First-principles data

formula & space group & system & theory & remark & result \\
\hline
orthorhombic WTiSi$_{4}$ & F222 & - & LAK & - & near-Fermi-level density of states (DOS, window half-width ≈ 0.4 eV) 0.283 states/eV per atom \\
orthorhombic SiSn & Pmm2 & arsenic dopant on a tin site (site 3 of 4), dopant: As, 25% & PBE & - & unit cell dimension a 4.196 Å; b 4.408 Å; unit cell dimension c 11.55 Å; average distance from the impurity site to the 4 nearest atoms 2.583 Å; ΔV$_{atom}$/V$_{atom}$ -4.149 % \\
ZnMgO$_{2}$ & - & film with its surfaces parallel to the (110) planes, ~8 Å thick ({100} of the parent cubic lattice) & PBEsol & - & unit cell dimension a 4.237 Å; b 4.245 Å; nearest-neighbor distance averaged over all atoms 2.110 Å; separation of the outermost nuclei along the surface normal 6.491 Å \\
trigonal In$_{3}$PAs$_{2}$ (11$\bar{2}$0) surface & P3m1 & film thickness 8.5 Å & r2SCAN & - & electron affinity (EA) 3.90 eV \\
rhombohedral TiZnSb$_{2}$ & R3m & free-standing 2D crystal, 4-layer-thick film & PBE+D3(BJ) & doubtful & work function 4.42 eV \\
B1 InN (001) surface & - & film thickness 7.0 Å & revPBE & doubtful & work function 4.06 eV \\
trigonal SnSSe & P3m1 & free-standing 2D crystal, 2-layer-thick film & HSE06@PBE & - & calculated direct gap E$_{g}$,dir 1.859 eV \\
orthorhombic PbTiSrBaO$_{6}$ & Pmm2 & - & r2SCAN & - & V/N 14.1 Å³/atom \\